Formula & Space group & Case & Method & Remark & Specific surface energy [J/m^2] \\
\hline
(101)-oriented Cu2ZnBr4 surface & I-42m, tetragonal & slab thickness = 5.0 Å & r²SCAN & - & 0.1 \\
(100)-oriented TaGeSb surface & P4/nmm, tetragonal & slab thickness = 9.3 Å & HISS+SOC & doubtful: it includes the strain energy of another functional's geometry & 1.7 \\